formula & space group & case & theory & remark & isotropic ⁶⁷Zn hyperfine coupling a [MHz] & axial ⁶⁷Zn hyperfine coupling b (A∥ = a + 2b) [MHz] \\
\hline
wurtzite ZnO & P63mc & Cr on Zn's site, charge +2, spin 1, about C3v symmetry, nucleus: Zn with 4 O at 1.93 to 2.13 Å, 3.27 Å from the atom with the most spin, mean of 3 alike & r²SCAN on HSE06 geometries & the isotropic part lacks core polarization & 2.77 & 0.28 \\
InGaZnO4 & P2/m & Li on Zn's site next to N on O's site, Ga and Zn ordered in rows, charge -1, spin 1/2, on the O site with 2 Ga and 2 Zn at a mean 2.03 Å, about Cs symmetry, nucleus: Zn with 1 N at 1.96 Å and 3 O at 1.98 to 2.05 Å, 1.96 Å from the atom with the most spin & PBEsol on HSE06 geometries & the isotropic part lacks core polarization & -25.7 & -1.96 \\
elemental silicon (Si) & - & Zn substitutional next to a C substitutional, charge -1, spin 1/2, about Cs symmetry, nucleus: Zn with 1 C at 2.12 Å and 3 Si at 2.42 to 2.53 Å, part of the defect, 2.51 Å from the atom with the most spin & HSE06 & the isotropic part lacks core polarization & -18.2 & 8.96 \\